Calculated properties

We ran PBEsol ΔSCF on r²SCAN+rVV10 geometries on a C atom (in CH3; bonded to 3 H, and to Si of the surface) of reacted AlMe2Cl (split into CH3AlBrCl (with Br from the slab, with no bond to the surface) and CH3 (on Si)) on bromine-passivated Si(100)-2×1 surface with a single Br on every dimer atom (surface coverage 0.85 nm⁻²) (remark: its lab check passed, but had no case like this; other products may be lower) and found that its C 1s BE (vs. E_vac of the adsorbate-free surface, one-point calibration to experiment) is 288.61 eV.
We ran harmonic transition-state theory on rev-vdW-DF2 on the reaction Mo(CH2CHCH2)Cp(CO)2* → Mo(CH2CHCH2)(CO)2* + (Cp)* on Mo(110) precovered with 4.6 O per nm² (1.75 nm² cell) (remark: this method missed its lab check on clean surfaces' barriers; the barrier may be too high, as the path starts above the reactants' lowest state; DFT didn't follow the whole path; may be too fast, as any rise to the separated fragments isn't counted) and found that its log10(k_f/s⁻¹) at 200 °C is -9.2, its log10(k_f/s⁻¹) at 300 °C is -5.2 and its log10(k_f/s⁻¹) at 400 °C is -2.4.
When the reaction AlH(CH3)2* → Al(CH3)2* + H* on Al-terminated RuAl(100) precovered with 1.9 chd per nm² (1.61 nm² cell, chd: 1,3-cyclohexadiene) is calculated with harmonic transition-state theory on RPBE//rev-vdW-DF2 (remark: the program warned about an electronic state), the log10(k_f/s⁻¹) at 200 °C is 4.6, the log10(k_f/s⁻¹) at 300 °C is 6.2, the log10(k_f/s⁻¹) at 400 °C is 7.4, the log₁₀(k_−1/s⁻¹), reverse step, per site with θ = 1 for each reacting adsorbate, T = 300 °C is 12.8 and the decadic logarithm of the reactive sticking coefficient at 300 °C in the absence of blocking by the layer is -4.2.
When the aqueous equilibrium [As(C4H4O6)(OH)] ⇌ [As(C4H3O6)(OH)]⁻ + H⁺ (ligand, in any protonation state: L-tartrate) is calculated with ωB97M-V/SMD//B3LYP-D4 with no outer waters and a literature proton hydration energy (remark: this method missed its lab check; the method's mean absolute error on like measurements is 4.1 log units), the −log K_a at 25 °C is 1.4 and the standard free energy of reaction (ΔG°_r, 25 °C) is 8.2 kJ mol⁻¹.
When wurtzite ZnO doped with Y (4.17% of cation sites), charge-compensated by cation vacancies (2.08% of cation sites) (zero stress, one Zn45Y2O48 SQS supercell, coherent switching path through the planar layered-hexagonal structure) is calculated with DFT (LDA) (remark: not checked against measurements; includes an atom's hop to another site), the barrier height for polarization switching is 125.1 meV per formula unit and the relative energy of the reversed state (initial state = 0, dopants not redistributed) is 2.2 meV per formula unit.
We ran r²SCAN+rVV10 with HSE06 band edges on sulfur replacing antimony in tetragonal ordered Ga0.5Al0.5Sb (space group P-4m2) (chemically ordered alloy, elemental reservoirs (Δμ_i = 0 for all species)) (remark: not checked against measurements) and found that its formation energy (E_F = E_g/2) is -0.45 eV and its stable charge state q at midgap E_F is 1 e.
We ran PBEsol on HSE06 geometries on sulfur replacing oxygen adjacent to sulfur replacing oxygen in monoclinic hafnia (space group P21/c) (charge +1, spin 1/2, on the O site with 3 Hf at a mean 2.08 Å and the O site with 3 Hf at a mean 2.08 Å, about C1 symmetry, nucleus: O with 4 Hf at 2.17 to 2.24 Å, 2.78 Å from the atom with the most spin) (remark: this charge is never the stable one) and found that its isotropic hyperfine interaction with the oxygen-17 nucleus is -17.1 MHz, its ¹⁷O anisotropic HFCC A_aniso (A∥ = A_iso + 2A_aniso) is -5.46 MHz and its Voronoi atomic spin population ρ is 0.039 electrons.
When gaseous MoO2Cl2(OMe2) (name: dichloro(dimethyl ether)dioxomolybdenum) is calculated with G0W0@ωB97X-D3(BJ)//ωB97X-D3(BJ) (remark: not checked against measurements), the vertical ionization energy from occupied level 19 (counted from the HOMO, degenerate levels as one) is 24.4 eV, the vertical ionization energy from occupied level 20 (counted from the HOMO, degenerate levels as one) is 24.9 eV, the vertical ionization energy from occupied level 21 (counted from the HOMO, degenerate levels as one) is 28.5 eV and the vertical ionization energy from occupied level 22 (counted from the HOMO, degenerate levels as one) is 33.1 eV.